Simulation summary

Calculations on the reaction CH4* → CH3* + H* on Si-terminated IrSi(011) (axes b < a < c) precovered with 8.9 CH3 per nm² (A = 1.57 nm²) with r2SCAN+rVV10//rev-vdW-DF2 (remark: not checked against measurements; the layer rearranges into a lower form than its reference; the layer has a lower arrangement that the search missed) yield a surface reaction energy ΔE, each adsorbate in its own cell of 0.27 eV.

With RPBE//rev-vdW-DF2, we obtain for the reaction Ti(CH3)Cp2* → TiCp2* + CH3* on N/Ti-terminated TiN(100) (remark: this method puts whole depositions too far uphill) a surface reaction energy ΔE, each adsorbate in its own cell of 0.32 eV.

With HSE06-D3(BJ)//r2SCAN+rVV10 with a ωB97M-V cluster correction, we obtain for the etch step (*Si)SiCl3 + *Ge-Cl → *Si-*Ge + SiCl4(g), where the two that stay were already bonded before the step (SiCl4 leaving, with a neighbour's Cl; once the site has reacted with 2 HCl) on chlorine-passivated Si₀.₅Ge₀.₅(100)-2×1 surface with a single Cl bonded to every dimer atom (site: Si, initial bonds (Å): Cl 2.04, Cl 2.04, Cl 2.04, Si 2.38, bond broken: 2.38 Å, cell area: 1.22 nm²) (remark: r2SCAN+rVV10 missed its lab check on desorption; includes the strain of a crowded layer; may include the relief of strain in an etched pit; one random arrangement of the alloy) a rxn energy (to sep. products) of 0.84 eV and a desorption energy E_des of the volatile product of 0.29 eV.

With RPBE//rev-vdW-DF2, we obtain for the reaction TiCpCl3* + H* → TiCpCl2* + HCl* on Si-terminated TiSi(210) (axes b < c < a) (remark: this method puts whole depositions too far uphill) a surface reaction energy ΔE, each adsorbate in its own cell of 0.60 eV.

With r2SCAN+rVV10//rev-vdW-DF2, we obtain for cyclo[C(O)CCH₂CHCCCH₂CH₂]* + O* → cyclo[C(O)CCHCHCCCH₂CH₂]* + OH* on Ir(100) (remark: not checked against measurements) a surface reaction energy ΔE, each adsorbate in its own cell of -0.23 eV.

With r2SCAN+rVV10//rev-vdW-DF2, we obtain for the dissociation of adsorbed CH₂NHC into adsorbed CHNHC and H on the Co/Si-terminated CoSi₂(110) surface (remark: not checked against measurements) a surface reaction energy ΔE, each adsorbate in its own cell of -0.10 eV.

Calculations on the reaction Al(EtCp)(CH3)2* → Al(CH3)2* + (EtCp)* on Al/Ru-terminated RuAl(110) with optB88-vdW//rev-vdW-DF2 (remark: this method puts whole depositions too far uphill; an adsorbate's ring lies on the surface, and has nearly left its metal) yield a surface reaction energy ΔE, each adsorbate in its own cell of -0.29 eV.

With PBE0-D3(BJ) on r2SCAN+rVV10 geometries, we obtain for the reaction Si-H + NH3 → Si-NH2 + H2 of one molecule with one Si-H bond in silicon-rich hydrogenated amorphous silicon nitride (SiN:H) with 13% H (modelled as Si52N56H16) (at one 1.48 Å bond picked for a low transition state, with the attacked Si bonded to 1 H and 3 N, and the leaving H to 1 Si) (remark: the same calculation in r2SCAN+rVV10 missed its lab check on reaction energies; the glass is a bond-switching model) an energy of reaction (referenced to the free gas and pristine glass, with the byproduct desorbed to the gas phase, negative when favorable) of -0.59 eV.

With optB88-vdW//rev-vdW-DF2, we obtain for the reaction Rh(MeCp)(chd)* + O* → Rh(MeCp)* + cyclo[CH(O)CHCH2CH2CHCH]* on Rh(100) (chd: 1,3-cyclohexadiene) (remark: this method puts whole depositions too far uphill; an adsorbed state has a lower form, perhaps behind a barrier; a ligand is bound by another atom than usual; an adsorbate's ring lies on the surface, and has nearly left its metal) a surface reaction energy ΔE, each adsorbate in its own cell of -2.21 eV.

With RPBE//rev-vdW-DF2, we obtain for Br transfer from adsorbed SiBr₂I₂ to the Mo/Si-terminated tetragonal MoSi₂(110) surface to give SiBrI₂* and Br* (remark: not checked against measurements) a surface reaction energy ΔE, each adsorbate in its own cell of -0.80 eV.

With rev-vdW-DF2, we obtain for CHCHC* → CHC* + CH* on Si-precovered (14.4 nm⁻²) Ru/Si-terminated CsCl-type RuSi(110) (A = 0.97 nm²) (remark: not checked against measurements; the surface itself rearranges; an adsorbed state may be short-lived; the products may have a lower form, or attract) a surface reaction energy ΔE, each adsorbate in its own cell of 0.00 eV.

Calculations on *MoF₆ → *MoF₅ + *F on Mo₅Si₃(110) (Si-terminated) with rev-vdW-DF2 (remark: this method puts whole depositions too far uphill) yield a surface reaction energy ΔE, each adsorbate in its own cell of -1.41 eV.

Calculations on the HCHO* → CH₂* + O* step on the (0001) facet of Ru precovered with 2.9 TMM per nm² (1.02 nm² cell, tmm: trimethylenemethane) with optB88-vdW//rev-vdW-DF2 (remark: not checked against measurements) yield a surface reaction energy ΔE, each adsorbate in its own cell of -0.85 eV.

With ωB97M-V//r2SCAN+rVV10, we obtain for the reaction GeH4(g) → GeH3* + H* (dissociative adsorption; GeH3 goes to the Al adatom and H to the N rest atom) at an adatom and the nearest rest atom (bare Al and bare N) on clean AlN(000-1)-2×2 with Al adatoms (1.00 nm² cell) (remark: not checked against measurements; other bonds change too; the product isn't quite the equation's) an E(product) − E(separated reactants) of -2.13 eV.

With r2SCAN+rVV10//rev-vdW-DF2, we obtain for the surface reaction Al(CH₃)₂ClF* → Al(CH₃)₂F* + Cl* on aluminum-terminated D023-ZrAl₃(110) (remark: this method puts whole depositions too far uphill) a surface reaction energy ΔE, each adsorbate in its own cell of -0.22 eV.

Calculations on the reaction Si-O + HF → Si-F + H-O of one molecule with one Si-O bond in amorphous La₂Si₂O₇ network (at one typical 1.6 Å bond of the attacked SiO4 unit, leaving O shared by 1 Si and 2 La, its other bonds at 124° and 134° to this one) with r2SCAN+rVV10 (remark: this method missed its lab check on reaction energies; a learned potential made the glass; other bonds change too; the search is unsure in glasses with a metal; the molecule splits at another bond first) yield an energy change on reaction, starting from the free gas and the gas-free glass (negative when favoured) of -0.48 eV.

Calculations on the reaction Pt(CH3)2(cod)* + O* → Pt(cyclo[CH2CH2CHCHCH2CHCHCH])(CH3)2* + OH* on Pt(111) (cod: 1,5-cyclooctadiene) with RPBE//rev-vdW-DF2 (remark: this method puts whole depositions too far uphill; an adsorbate's ring lies on the surface, and has nearly left its metal) yield a surface reaction energy ΔE, each adsorbate in its own cell of -0.39 eV.

With rev-vdW-DF2, we obtain for the reaction Hf(MeCp)(NH)* → Hf(MeCp)* + NH* on Hf/N-terminated HfN(100) (remark: this method puts whole depositions too far uphill) a surface reaction energy ΔE, each adsorbate in its own cell of 2.08 eV.

Calculations on the etch step (*Ge)SiCl3 + H(g) → *Ge• + SiHCl3(g) (H• breaking the last Si-Ge back bond, from the Si side) on Ge(111) with every top Ge atom bearing a single H (cell area 1.25 nm²) with RPBE//r2SCAN+rVV10 (remark: not checked against measurements) yield a reaction energy ΔE = E(separated products) − E(separated reactants) of -1.77 eV, a reaction energy before product desorption, relative to the separated reactants of -1.48 eV and a ΔE_des of the gaseous product of -0.30 eV.

Calculations on the reaction Ni(CH2CHCH2)(Cp)* → Ni(cyclo[CCHCHCHCH])(CH2CHCH2)* + H* on Ni/Si-terminated NiSi(010) (axes b < a < c) with RPBE//rev-vdW-DF2 (remark: this method puts whole depositions too far uphill; an adsorbate's ring lies on the surface, and has nearly left its metal) yield a surface reaction energy ΔE, each adsorbate in its own cell of -0.71 eV.

Calculations on the reaction NO* → N* + O* on Si/Ti-terminated Ti5Si3(0001) with r2SCAN+rVV10//rev-vdW-DF2 (remark: not checked against measurements; run without spin, with rev-vdW-DF2's change with spin added; the program warned about an electronic state; an adsorbed atom has sunk below the surface) yield a surface reaction energy ΔE, each adsorbate in its own cell of -6.70 eV.

Calculations on the etch step (*NH)2(*O)Si(OH) + HF(g) + HF(g) → (*NH)2SiF(OH) + *OH + HF(g) (HF breaking the Si-O back bond, with a second HF as the proton's relay) on a-Si₂N₂O (1.7 NH₂ nm⁻², 3.4 OH nm⁻², 3.4 NH nm⁻²) (Si site with initial bond lengths Si-O 1.62, 1.66 Å and Si-N 1.70, 1.73 Å, breaking the 1.66 Å bond, 1.18 nm² cell) with r2SCAN+rVV10 (remark: not checked against measurements; its edge-sharing tetrahedra may be unusually reactive; one patch of a glass that a learned potential made; one site of one small amorphous model; the surface is metastable, as it has a lower form) yield a reaction energy ΔEr (free reactants → free products) of -0.79 eV, an energy of the adsorbed products relative to the separated reactants of -1.17 eV and a desorption energy E_des of the volatile product of 0.38 eV.

With r2SCAN on r2SCAN+rVV10 geometries, we obtain for the reaction Al-O + NH3 → Al-NH2 + H-O of one molecule with one Al-O bond in amorphous Al₂SiO₅ network (lowest obtained in a survey of bonds of the same type) (remark: the same calculation in r2SCAN+rVV10 missed its lab check on reaction energies; a learned potential made the glass; the search is unsure in glasses with a metal; the attacked bond doesn't fully break) an energy change on reaction, starting from the free gas and the gas-free glass (negative when favoured) of -0.94 eV.

With rev-vdW-DF2, we obtain for the reaction cyclo[CH₂CH₂CH₂CH₂CH₂CH₂CHCH]* → cyclo[CH₂CH₂CH₂CHCH₂CH₂CHCH]* + H* on Al/Cu-terminated θ-CuAl₂(101) (remark: not checked against measurements) a surface reaction energy ΔE, each adsorbate in its own cell of 0.25 eV.

Calculations on the etch step (*Si)2CF2 → the surface without it + CF2(g) (CF2 leaving; once the site has reacted with 1 F2; C in place of the reacting Si atom) on (2×1) Si(100) with one fluorine atom chemisorbed on each atom of the surface dimers (in-plane cell area of 1.18 nm²) with HSE06-D3(BJ)//r2SCAN+rVV10 (remark: r2SCAN+rVV10 missed its lab check on desorption) yield a rxn energy (to sep. products) of 3.37 eV.

With RPBE//rev-vdW-DF2, we obtain for the reaction IrF* → Ir* + F* on Al/Ir-terminated IrAl(110) precovered with 15.6 Al per nm² (A = 1.02 nm²) (remark: this method puts whole depositions too far uphill; the surface itself rearranges) a surface reaction energy ΔE, each adsorbate in its own cell of -0.76 eV.

Calculations on the reaction Si3H8* → SiH3SiH2* + SiH3* on Ni-terminated δ-Ni2Si(100) (axes b < a < c) precovered with 13.4 Si per nm² (A = 1.05 nm²) with rev-vdW-DF2 (remark: not checked against measurements; the surface itself rearranges) yield a surface reaction energy ΔE, each adsorbate in its own cell of -1.51 eV.

With HSE06-D3(BJ)//r2SCAN+rVV10, we obtain for the etch step (*As)2(*Br)2InBr → the surface without it + InBr3(g) (InBr3 leaving; once the site has reacted with 3 Br2) on (110)-oriented In₀.₅Ga₀.₅As with a clean surface (cell area 1.46 nm²) (remark: not checked against measurements; the alloy is an ordered stand-in) an energy change of reaction through to fully separated products of 1.88 eV.

Calculations on the cleavage of the N,N'-dimethylacetamidinate ligand from AlH₂(Me-amd) adsorbed on Cu(111) (both fragments remaining adsorbed) (Me-amd: N,N'-dimethylacetamidinate) with RPBE//rev-vdW-DF2 (remark: this method puts whole depositions too far uphill) yield a surface reaction energy ΔE, each adsorbate in its own cell of 0.44 eV.

With optB88-vdW//rev-vdW-DF2, we obtain for the reaction SiH2I2* → SiHI2* + H* on Co/Si-terminated CoSi(100) precovered with 2.6 acac per nm² (1.56 nm² cell, acac: acetylacetonate) (remark: not checked against measurements; it may split as it lands) a surface reaction energy ΔE, each adsorbate in its own cell of -0.15 eV.

With rev-vdW-DF2//r2SCAN+rVV10, we obtain for the reaction Sb(CH3)3(g) → Sb(CH3)2* + CH3* (dissociative adsorption) at the two atoms of one dimer (bare As and bare As) on clean GaAs(001)-β2(2×4) (the dimer is a top one, 2.55 nm² cell) (remark: not checked against measurements) an E(product) − E(separated reactants) of 0.71 eV and a reaction energy for the lowest-energy site found, from separated reactants to product of -0.36 eV.

Calculations on bond scission in adsorbed SiH₃Br yielding SiH₂Br* + H* on the Si/Ti-terminated (131) plane of the C54 polymorph of TiSi₂ (Miller indices for a < b < c) with optB88-vdW//rev-vdW-DF2 (remark: not checked against measurements) yield a surface reaction energy ΔE, each adsorbate in its own cell of -0.31 eV.